Relaxed structures from a DFT study of a C vacancy near the interface of SiO2 on 4H-SiC(1-100)

They can include metastable forms and reference structures, such as a clean host or a free molecule. Learned potentials proposed many of the starting structures, and made any amorphous part.

A periodic cell (C79H4O69Si112, charge -1, net moment 1 μB), relaxed in HSE06:
264
Lattice="12.3112 0 0 0 10.0772 0 -0.1149 0.7693 25.09" pbc="T T T"
Si 7.625 5.171 0.193
Si 4.533 5.283 0.181
C 7.767 7.077 0.205
C 4.613 7.198 0.161
H 3.044 10.035 0.188
Si 1.488 5.298 0.324
C 1.499 7.189 0.25
Si 10.754 5.15 0.36
C 10.747 7.042 0.372
Si 3.034 2.79 1.135
C 9.154 4.546 1.124
C 6.076 4.582 1.055
Si 3.064 7.767 1.145
Si 6.17 7.776 1.066
Si 6.102 2.697 1.152
Si 9.191 2.702 1.235
Si 12.302 2.652 1.167
C -0.003 4.539 1.172
C 3.044 4.684 1.189
Si 9.219 7.762 1.207
Si 12.286 7.765 1.193
C 3.051 9.635 1.21
C 12.242 9.643 1.205
C 6.174 9.66 1.173
C 9.198 9.658 1.191
Si 4.599 0.208 2.038
C 1.536 2.091 2.036
C 4.557 2.108 2.014
Si 1.506 0.198 2.056
Si 7.671 0.197 2.103
Si 10.73 0.191 2.107
C 7.64 2.092 2.073
C 10.749 2.085 2.071
Si 6.111 5.224 2.879
Si 9.179 5.218 2.91
Si 12.291 5.205 2.945
C 3.06 7.143 2.926
C 6.151 7.124 2.857
C 9.21 7.114 2.949
C 12.291 7.106 2.944
Si 3.052 5.256 2.956
Si 1.516 2.711 3.824
Si 4.576 2.716 3.81
Si 7.66 2.717 3.836
Si 10.748 2.71 3.835
C 1.52 4.601 3.832
C 4.59 4.607 3.814
C 7.64 4.604 3.787
C 10.73 4.596 3.784
Si 7.668 7.745 3.815
Si 10.751 7.738 3.839
Si 1.516 7.751 3.833
Si 4.608 7.757 3.794
C 1.504 9.638 3.828
C 4.601 9.647 3.813
C 7.675 9.634 3.851
C 10.74 9.626 3.855
Si 3.051 0.188 4.708
Si 6.132 0.196 4.716
Si 9.213 0.199 4.739
Si 12.282 0.187 4.731
C 3.047 2.084 4.702
C 6.121 2.089 4.694
C 9.21 2.093 4.716
C 12.285 2.08 4.706
Si 1.502 5.229 5.613
Si 4.591 5.233 5.6
Si 7.661 5.237 5.574
Si 10.734 5.226 5.559
C 1.51 7.124 5.608
C 4.6 7.13 5.577
C 7.669 7.13 5.582
C 10.744 7.12 5.599
C 9.197 4.609 6.422
C 12.265 4.59 6.43
Si 3.039 2.707 6.479
Si 6.137 2.713 6.466
Si 9.228 2.727 6.5
Si 12.269 2.712 6.487
C 3.046 4.597 6.494
C 6.132 4.601 6.467
Si 3.055 7.743 6.487
Si 12.271 7.737 6.513
Si 6.14 7.753 6.475
Si 9.21 7.772 6.48
C 3.049 9.633 6.481
C 6.139 9.641 6.482
C 12.277 9.634 6.502
C 9.222 9.657 6.499
C 4.594 2.082 7.32
C 1.494 2.079 7.358
C 7.679 2.095 7.352
C 10.757 2.123 7.429
Si 1.503 10.261 7.38
Si 4.593 10.265 7.353
Si 7.683 10.28 7.373
Si 10.756 10.297 7.416
Si 6.177 5.231 8.24
Si 12.021 5.159 8.217
Si 9.384 5.31 8.181
C 6.152 7.123 8.24
C 9.204 7.185 8.244
Si 3.011 5.221 8.283
C 3.056 7.112 8.266
C 12.249 7.094 8.283
Si 1.478 2.701 9.132
Si 4.606 2.71 9.073
Si 7.715 2.732 9.12
C 1.391 4.586 9.137
C 7.778 4.617 9.088
Si 1.494 7.715 9.144
Si 4.623 7.726 9.134
Si 7.683 7.766 9.142
C 4.604 9.615 9.114
C 7.694 9.653 9.142
C 4.618 4.598 9.153
Si 10.731 7.749 9.185
C 1.502 9.611 9.15
C 10.768 9.644 9.183
Si 10.849 2.842 9.292
C 3.063 2.046 9.898
C 6.134 2.084 9.935
C 9.23 2.115 10.037
Si 3.06 10.222 9.995
Si 6.142 10.275 9.978
Si 9.24 10.302 10.043
Si -0.012 10.258 10.094
C 0.039 2.062 10.157
Si 1.451 5.217 10.908
Si 7.702 5.234 10.851
C 1.516 7.108 10.925
C 4.671 7.106 10.918
C 7.693 7.137 10.922
Si 4.652 5.211 10.963
C 10.716 7.103 10.98
Si 10.692 5.134 11.082
Si 3.038 2.69 11.598
Si 6.083 2.673 11.687
C 3.027 4.578 11.721
C 6.146 9.673 11.742
Si 9.221 2.704 11.817
C 6.214 4.546 11.829
Si -0.037 7.73 11.802
Si 3.11 7.681 11.754
Si 6.185 7.799 11.809
C 3.08 9.555 11.777
C 9.233 9.692 11.826
C 9.104 4.579 11.911
Si 9.194 7.805 11.851
C -0.015 9.598 11.887
Si 0.013 2.738 11.952
C -0.014 4.627 11.99
C 4.527 2.085 12.567
C 7.603 2.111 12.631
Si 4.599 10.273 12.625
Si 7.657 10.327 12.65
C 1.635 2.028 12.666
C 10.751 2.074 12.725
Si 1.576 10.202 12.675
Si 10.77 10.281 12.783
O 8.633 4.94 13.248
O 3.285 6.912 13.211
O -0.059 7.092 13.314
Si 2.985 5.323 13.428
O 6.394 7.497 13.442
Si 7.097 4.425 13.524
O 8.983 7.565 13.487
Si 0.106 5.501 13.633
H 10.687 2.455 13.753
O 2.152 2.487 13.949
O 7.259 2.809 13.868
H 4.636 9.825 14.032
Si 3.787 2.766 14.105
O 1.588 5.255 14.227
O 1.741 9.694 14.21
O 7.614 9.72 14.167
O 4.001 4.391 14.297
Si 7.668 8.094 14.304
O 10.824 9.822 14.366
O 11.409 5.109 14.837
O 6.531 5.083 14.851
O 4.243 2.099 15.483
Si 1.769 8.995 15.655
O 2.802 7.738 15.752
O 7.664 7.826 15.905
Si 11.19 9.414 15.887
O 0.244 8.533 15.971
Si 11.355 4.69 16.388
Si 6.096 5.151 16.389
O 11.029 3.106 16.468
O 5.085 6.412 16.511
O 9.966 8.677 16.616
O 2.293 10.097 16.739
O 11.508 0.623 16.797
Si 3.986 7.526 16.846
Si 4.208 2.836 16.919
O 5.481 3.796 17.025
O 2.953 3.837 17.099
O 10.158 5.457 17.136
O 4.627 9.021 17.11
O 0.463 4.924 17.168
O 7.462 5.247 17.194
Si 8.505 8.352 17.22
Si 11.697 2.035 17.474
O 0.933 2.415 17.735
Si 3.59 10.149 17.715
O 4.183 1.564 17.927
Si 1.54 3.913 17.852
Si 8.797 5.531 17.999
O 7.782 9.637 17.959
O 3.239 7.115 18.23
O 8.648 7.137 18.323
O 11.029 2.142 18.934
O 8.852 4.37 19.149
O 3.18 9.608 19.189
O 1.823 4.318 19.389
Si 8.01 10.204 19.494
Si 3.326 8.033 19.561
O 9.579 9.794 19.637
O 7.878 1.788 19.782
O 4.804 7.787 20.152
Si 8.538 3.256 20.314
O 11.693 8.177 20.372
Si 11.268 2.177 20.533
O 2.079 7.637 20.479
O 7 9.32 20.463
Si 10.663 9.388 20.76
Si 1.207 4.345 20.88
O 0.182 3.103 21.017
O 11.517 0.661 21.055
O 9.89 2.809 21.089
O 0.405 5.752 21.056
Si 0.613 7.36 21.084
Si 6.097 8.079 21.07
O 6.916 6.686 21.246
O 7.767 4.191 21.434
O 2.429 4.146 21.958
O 9.671 8.981 21.958
Si 7.785 5.656 22.166
O 9.223 6.436 22.349
O 5.479 8.363 22.527
O 0.631 7.903 22.59
Si 9.366 7.895 23.08
O 2.937 8.987 23.134
Si 2.744 4.516 23.505
Si 4.475 8.942 23.629
O 7.305 5.479 23.715
Si 1.41 8.8 23.665
O 0.762 10.307 23.698
O 4.094 5.426 23.758
O 4.974 10.502 23.753
O 7.65 0.905 23.879
O 10.495 0.875 23.911
O 1.464 5.433 23.913
O 7.994 8.24 23.917
H 10.691 5.512 24.036
O 10.639 8.118 24.057
Si 11.984 1.042 24.584
Si 6.177 1.124 24.576
Si 9.073 1.212 24.622
O 2.862 3.272 24.576
O -0.087 2.657 24.776
O 5.962 2.73 24.762
O 9.082 2.832 24.823

A periodic cell (C79H4O69Si112, charge -2), relaxed in HSE06:
264
Lattice="12.3112 0 0 0 10.0772 0 -0.1149 0.7693 25.09" pbc="T T T"
Si 7.65 5.155 0.207
Si 4.561 5.266 0.186
C 7.789 7.06 0.218
C 4.639 7.181 0.167
H 3.071 10.019 0.187
Si 1.509 5.285 0.331
C 1.52 7.176 0.258
Si 10.772 5.134 0.372
C 10.766 7.026 0.381
Si 3.056 2.774 1.13
C 9.175 4.527 1.137
C 6.104 4.564 1.065
Si 6.196 7.756 1.085
Si 0.009 2.637 1.172
Si 6.126 2.678 1.159
Si 9.209 2.682 1.245
C 0.018 4.524 1.174
C 3.07 4.668 1.184
Si -0.007 7.748 1.205
Si 9.24 7.741 1.226
Si 3.089 7.752 1.153
C 3.074 9.619 1.209
C 6.196 9.64 1.182
C 9.217 9.637 1.201
C 12.26 9.627 1.21
Si 4.62 0.191 2.046
C 1.559 2.075 2.026
C 4.577 2.091 2.012
Si 1.528 0.184 2.056
Si 7.692 0.174 2.121
Si 10.747 0.172 2.119
C 7.657 2.071 2.08
C 10.768 2.066 2.073
Si 6.151 5.201 2.907
Si 9.208 5.193 2.938
C 0.003 7.088 2.95
C 3.09 7.127 2.926
C 6.182 7.1 2.872
Si 0.002 5.186 2.957
Si 3.086 5.239 2.955
C 9.235 7.09 2.963
Si 1.54 2.7 3.816
Si 4.6 2.699 3.815
Si 7.682 2.692 3.849
Si 10.76 2.69 3.842
C 1.556 4.586 3.817
C 4.621 4.589 3.817
C 7.681 4.579 3.828
C 10.758 4.575 3.801
Si 1.543 7.736 3.833
Si 4.637 7.739 3.805
C 1.527 9.625 3.822
C 4.622 9.629 3.815
Si 7.698 7.71 3.85
Si 10.774 7.712 3.862
C 7.692 9.6 3.863
C 10.761 9.601 3.861
Si -0.009 0.18 4.725
Si 3.071 0.177 4.708
Si 6.152 0.172 4.729
C 9.22 2.049 4.709
C -0.003 2.072 4.689
C 3.067 2.072 4.696
C 6.138 2.065 4.698
Si 9.228 0.155 4.759
Si 1.544 5.216 5.597
Si 4.636 5.216 5.609
Si 10.76 5.194 5.606
C 1.547 7.111 5.598
C 4.631 7.114 5.583
C 7.705 7.088 5.615
C 10.78 7.092 5.614
Si 7.742 5.194 5.659
C 0.015 4.587 6.419
Si -0.029 2.705 6.471
Si 3.058 2.705 6.473
Si 6.157 2.692 6.478
Si 9.239 2.703 6.493
C 3.083 4.594 6.488
C 6.166 4.575 6.484
C 9.283 4.559 6.517
Si 0.002 7.746 6.496
Si 3.082 7.737 6.486
Si 6.172 7.724 6.495
C -0.005 9.624 6.479
C 3.064 9.628 6.478
C 6.153 9.616 6.49
C 9.23 9.583 6.513
Si 9.25 7.675 6.554
C 10.764 2.023 7.338
C 1.505 2.085 7.338
C 4.602 2.071 7.32
C 7.689 2.061 7.362
Si 7.701 10.243 7.386
Si 10.765 10.242 7.385
Si 1.515 10.27 7.369
Si 4.607 10.254 7.356
Si 12.152 5.294 8.184
Si 3.04 5.232 8.277
Si 6.211 5.203 8.265
C 3.079 7.127 8.268
C 6.176 7.099 8.256
C 9.284 7.057 8.318
C 0.004 7.187 8.263
Si 9.708 4.99 8.577
Si 1.438 2.738 9.098
Si 4.587 2.713 9.072
Si 7.667 2.714 9.139
Si 10.594 2.771 9.09
C 1.424 4.621 9.108
C 7.737 4.572 9.145
Si 4.645 7.725 9.137
Si 1.522 7.776 9.134
C 4.598 9.614 9.118
C 7.688 9.6 9.147
C 4.62 4.599 9.157
Si 7.737 7.697 9.153
Si 10.751 7.763 9.191
C 1.499 9.666 9.15
C 10.758 9.654 9.174
C 3.023 2.072 9.882
C 6.089 2.06 9.947
Si 3.055 10.252 9.99
Si 6.137 10.257 9.982
C 9.141 2.034 10.059
C 12.228 2.173 10.055
Si 9.207 10.264 10.053
Si 12.262 10.326 10.058
Si 7.66 5.226 10.867
Si 1.42 5.262 10.869
C 4.657 7.12 10.927
C 1.5 7.154 10.912
Si 4.632 5.224 10.964
Si 10.563 5.321 10.998
C 7.68 7.134 10.954
C 10.706 7.223 11.023
Si 3.004 2.724 11.572
Si 6.048 2.684 11.688
C 2.99 4.609 11.7
Si 3.091 7.709 11.748
Si 9.184 2.726 11.8
Si -0.045 7.802 11.8
Si 6.173 7.806 11.819
C 3.06 9.587 11.777
C 6.127 9.682 11.756
Si 12.251 2.801 11.867
C 6.17 4.555 11.862
C 9.072 4.613 11.917
C 12.205 4.689 11.875
Si 9.173 7.838 11.879
C -0.028 9.67 11.868
C 9.207 9.706 11.851
C 1.58 2.084 12.612
C 4.482 2.108 12.563
C 7.569 2.133 12.642
Si 4.576 10.296 12.623
C 10.719 2.115 12.701
Si 1.553 10.261 12.654
Si 7.635 10.348 12.657
Si 10.748 10.325 12.767
O 3.242 6.937 13.209
O 8.612 4.916 13.274
O 12.245 7.141 13.309
Si 2.936 5.346 13.399
Si 7.067 4.425 13.535
O 6.369 7.512 13.461
O 8.965 7.572 13.517
Si 0.038 5.532 13.555
H 10.676 2.508 13.724
O 2.085 2.545 13.907
O 7.216 2.81 13.888
H 4.611 9.856 14.035
Si 3.723 2.8 14.082
O 1.514 5.251 14.151
O 7.593 9.737 14.179
O 1.713 9.763 14.203
O 3.942 4.423 14.296
Si 7.644 8.111 14.312
O 10.81 9.873 14.358
O 11.365 5.121 14.785
O 6.522 5.096 14.871
O 4.156 2.127 15.469
Si 1.743 9.038 15.632
O 2.774 7.779 15.736
O 7.638 7.843 15.918
Si 11.169 9.445 15.87
O 0.223 8.565 15.953
Si 11.312 4.707 16.335
O 11.002 3.12 16.445
Si 6.057 5.175 16.393
O 5.048 6.44 16.498
O 9.95 8.699 16.6
O 2.257 10.121 16.742
O 11.483 0.639 16.807
Si 3.958 7.563 16.827
Si 4.152 2.87 16.898
O 5.435 3.815 17.01
O 2.912 3.888 17.087
O 0.411 4.953 17.14
O 10.098 5.458 17.076
O 4.6 9.058 17.096
Si 8.496 8.367 17.215
O 7.391 5.281 17.252
Si 11.672 2.06 17.46
O 0.907 2.451 17.717
Si 3.56 10.181 17.706
Si 1.497 3.955 17.831
O 4.136 1.603 17.916
Si 8.77 5.546 17.988
O 7.781 9.652 17.966
O 3.22 7.153 18.218
O 8.658 7.154 18.32
O 11.018 2.169 18.929
O 8.856 4.381 19.137
O 3.175 9.636 19.189
O 1.786 4.355 19.371
Si 8.011 10.215 19.5
Si 3.324 8.059 19.554
O 9.579 9.804 19.649
O 7.88 1.8 19.783
O 4.806 7.806 20.139
Si 8.541 3.272 20.307
O 11.701 8.197 20.38
Si 11.267 2.196 20.527
O 2.084 7.655 20.478
O 7.002 9.329 20.467
Si 10.666 9.402 20.77
Si 1.206 4.365 20.877
O 11.518 0.681 21.05
O 0.184 3.119 21.013
O 9.891 2.829 21.087
O 0.405 5.77 21.064
Si 0.621 7.377 21.091
Si 6.097 8.083 21.066
O 6.917 6.69 21.241
O 7.767 4.204 21.426
O 2.437 4.161 21.945
O 9.683 8.988 21.972
Si 7.791 5.666 22.168
O 9.231 6.445 22.336
O 5.483 8.355 22.524
O 0.645 7.91 22.598
Si 9.379 7.893 23.09
O 2.956 8.978 23.146
Si 2.763 4.515 23.501
Si 4.494 8.93 23.644
O 7.326 5.479 23.717
Si 1.43 8.794 23.681
O 0.781 10.3 23.703
O 4.119 5.418 23.754
O 4.998 10.488 23.759
O 7.671 0.887 23.885
O 10.512 0.86 23.917
O 1.485 5.432 23.911
O 8.007 8.227 23.927
H 10.7 5.504 24.044
O 10.653 8.105 24.064
Si 11.999 1.029 24.594
Si 6.2 1.105 24.589
Si 9.091 1.194 24.636
O 2.881 3.265 24.563
O -0.073 2.645 24.776
O 5.985 2.713 24.765
O 9.097 2.815 24.83
